First-principles data

* PbNiC2O6 (#166): hybrid DFT (HSE06) lattice parameter a 4.950 angstrom, unit-cell parameter c 16.50 angstrom, density 5.492 g/cc, average distance from each atom to its closest neighbor 1.516 angstrom, distance from carbon to the closest atom in its first coordination shell 1.281 angstrom, distance from C to its farthest first-shell neighbor 1.281 angstrom
* Co2Ga2Ge (#164), +2% biaxial strain in the (0001) plane: DFT (r2SCAN) lattice parameter a 4.031 angstrom, unit-cell parameter c 4.856 angstrom, density 8.019 g/cc, average distance from each atom to its closest neighbor 2.418 angstrom, distance from germanium to the closest atom in its first coordination shell 2.418 angstrom, distance from Ge to its farthest first-shell neighbor 2.418 angstrom